Cu at the coincidence interface of Ru(0001) with O-terminated α-quartz SiO2(0001), most stable site, one solute atom per 0.82 nm², matched at 13:4 surface cells, rotated by 13.9°, SiO2 strained by -0.9% and -0.9% | DFT-r2SCAN (remark: an idealized interface, with no sites tried inside the SiO2) | smallest Cu-O spacing around the Cu solute: 1.99 Å | smallest Cu-Ru spacing around the Cu solute: 2.48 Å | smallest Cu-Si spacing around the Cu solute: 2.72 Å | net Bader charge of the Cu solute: 0.29 e | Voronoi cell volume of the Cu solute: 13.2 Å³